* fluorite-type LaH2 (Fm-3m), +3% biaxial strain in the (001) plane, other dimensions held: DFT-PBEsol mean distance to the nearest neighbour 2.472 Å, shortest distance from La to its first shell of neighbours 2.472 Å, longest distance from La to its first shell of neighbours 2.472 Å
* rock-salt niobium carbide, +1.6% biaxial strain in (001), no Poisson relaxation: DFT-PBEsol mean distance to the nearest neighbour 2.225 Å, shortest distance from Nb to its first shell of neighbours 2.225 Å, longest distance from Nb to its first shell of neighbours 2.261 Å
* AlB2-type YB2 (P6/mmm), +1.5% biaxial strain in the (10-10) plane, other dimensions held: DFT-PBEsol mean distance to the nearest neighbour 2.159 Å, shortest distance from B to its first shell of neighbours 1.882 Å, longest distance from B to its first shell of neighbours 1.916 Å
* Al5Cu (P2/m, no. 10), at the lattice parameters of AgAl5: DFT-PBEsol mean distance to the nearest neighbour 2.765 Å, mean distance from the Cu site to its 12 nearest neighbours 2.818 Å
* C3Hf2Nb2 (I4/mmm, no. 139), at the lattice parameters of Nb2W2C3: DFT-PBEsol mean distance to the nearest neighbour 2.165 Å, mean distance from the Hf site to its 5 nearest neighbours 2.168 Å
* C2MoTi (R-3m, no. 166), at the lattice parameters of MoVC2: DFT-r2SCAN mean distance to the nearest neighbour 2.124 Å, mean distance from the Ti site to its 6 nearest neighbours 2.117 Å
* cadmium telluride (CdTe), +1.5% biaxial strain in (001), no Poisson relaxation: DFT-PBEsol mean distance to the nearest neighbour 2.840 Å, shortest distance from Te to its first shell of neighbours 2.840 Å, longest distance from Te to its first shell of neighbours 2.840 Å
* Ge3Ti (I4/mmm, no. 139): DFT-PBEsol mean distance to the nearest neighbour 2.695 Å, lattice constant a 3.811 Å, lattice constant c 9.094 Å, mean distance from the Ge site to its 12 nearest neighbours 2.876 Å
* MoTaW2 (P4mm), on the lattice of TiTaW2: DFT-PBEsol mean distance to the nearest neighbour 2.746 Å, mean distance from the Mo site to its 14 nearest neighbours 2.939 Å
* defect chalcopyrite zinc aluminum selenide, at the lattice parameters of CdAl2Se4: DFT-PBEsol mean distance to the nearest neighbour 2.435 Å, mean distance from the Zn site to its 4 nearest neighbours 2.503 Å
* A15 Mo3Si (Pm-3n), on the lattice of Mo3Ge: DFT-PBEsol mean distance to the nearest neighbour 2.527 Å, mean distance from the Si site to its 12 nearest neighbours 2.744 Å
* NbTa (Pm-3m, no. 221), at the lattice parameters of NbW: DFT-PBEsol mean distance to the nearest neighbour 2.777 Å, mean distance from the Ta site to its 8 nearest neighbours 2.777 Å
* α-LiAlO2 (R-3m), +3.38% shear strain between [0001] and [1-100]: DFT-PBEsol mean distance to the nearest neighbour 1.944 Å, shortest distance from Li to its first shell of neighbours 2.048 Å, longest distance from Li to its first shell of neighbours 2.132 Å
* scandium diboride (ScB2) (P6/mmm, no. 191), at the lattice parameters of YB2: DFT-PBEsol mean distance to the nearest neighbour 2.156 Å, mean distance from the Sc site to its 12 nearest neighbours 2.687 Å
* GeSi (P-3m1, no. 164), +3% biaxial strain in (0001), no Poisson relaxation: DFT-r2SCAN mean distance to the nearest neighbour 2.435 Å, shortest distance from Si to its first shell of neighbours 2.435 Å, longest distance from Si to its first shell of neighbours 2.437 Å
* zinc selenide (ZnSe), +2% biaxial strain in (111), no Poisson relaxation: DFT-PBEsol mean distance to the nearest neighbour 2.459 Å, shortest distance from Se to its first shell of neighbours 2.459 Å, longest distance from Se to its first shell of neighbours 2.475 Å
* NbWSi4 (P4/mmm), on the lattice of VWSi4: DFT-PBEsol mean distance to the nearest neighbour 2.571 Å, mean distance from the Nb site to its 10 nearest neighbours 2.600 Å
* Al2N3Sc (P3m1, no. 156), at the lattice parameters of GaAl2N3: DFT-PBEsol mean distance to the nearest neighbour 1.870 Å, mean distance from the Sc site to its 4 nearest neighbours 1.993 Å
* C2HfSi (P3m1, no. 156), +1.6% biaxial strain in (0001), no Poisson relaxation: DFT-PBEsol mean distance to the nearest neighbour 1.962 Å, shortest distance from C to its first shell of neighbours 1.858 Å, longest distance from C to its first shell of neighbours 2.249 Å
* zirconium nitride (ZrN) (Fm-3m, no. 225), at the lattice parameters of ZrC: DFT-PBEsol mean distance to the nearest neighbour 2.334 Å, mean distance from the N site to its 6 nearest neighbours 2.334 Å
* Cu (Fm-3m), +2.25% biaxial strain in the (001) plane, other dimensions held: DFT-PBEsol mean distance to the nearest neighbour 2.548 Å, shortest distance from Cu to its first shell of neighbours 2.548 Å, longest distance from Cu to its first shell of neighbours 2.576 Å
* ScCuAs2 (P4/nmm), on the lattice of YCuAs2: DFT-PBEsol mean distance to the nearest neighbour 2.672 Å, mean distance from the Sc site to its 12 nearest neighbours 3.035 Å
* K2SrC2O6 (R-3m), on the lattice of K2CaC2O6: DFT-r2SCAN mean distance to the nearest neighbour 1.666 Å, mean distance from the Sr site to its 6 nearest neighbours 2.404 Å
* dimolybdenum nitride (Mo2N) (P42/mnm, no. 136), at the lattice parameters of Ti2N: DFT-r2SCAN mean distance to the nearest neighbour 1.999 Å, mean distance from the Mo site to its 3 nearest neighbours 2.085 Å
* stishovite (SiO2) (P42/mnm), +2% uniaxial strain along [100], other dimensions held: DFT-PBEsol mean distance to the nearest neighbour 1.766 Å, shortest distance from Si to its first shell of neighbours 1.766 Å, longest distance from Si to its first shell of neighbours 1.836 Å
* sodium zinc antimonide (NaZnSb) (P4/nmm, no. 129), +2% biaxial strain in (001), no Poisson relaxation: DFT-PBEsol mean distance to the nearest neighbour 2.930 Å, shortest distance from Zn to its first shell of neighbours 2.767 Å, longest distance from Zn to its first shell of neighbours 2.767 Å
* AlBN2 (R3m, no. 160), +3% biaxial strain in (0001), no Poisson relaxation: DFT-PBEsol mean distance to the nearest neighbour 1.675 Å, shortest distance from N to its first shell of neighbours 1.522 Å, longest distance from N to its first shell of neighbours 1.897 Å
* Mo3W (P4/mmm, no. 123), at the lattice parameters of NbMo3: DFT-PBEsol mean distance to the nearest neighbour 2.738 Å, mean distance from the W site to its 8 nearest neighbours 2.738 Å
* Ti2RuAl (P4/mmm), on the lattice of Ti2RuCu: DFT-PBEsol mean distance to the nearest neighbour 2.613 Å, mean distance from the Al site to its 8 nearest neighbours 2.673 Å
* TaMo2 (I4/mmm), on the lattice of WMo2: DFT-PBEsol mean distance to the nearest neighbour 2.699 Å, mean distance from the Ta site to its 8 nearest neighbours 2.738 Å
* ZrNb2C (P63/mmc), on the lattice of TiNb2C: DFT-PBEsol mean distance to the nearest neighbour 2.359 Å, mean distance from the Zr site to its 12 nearest neighbours 3.024 Å
* AlAs2B (R3m, no. 160), -2.25% biaxial strain in (0001), no Poisson relaxation: DFT-PBEsol mean distance to the nearest neighbour 2.156 Å, shortest distance from B to its first shell of neighbours 2.060 Å, longest distance from B to its first shell of neighbours 2.173 Å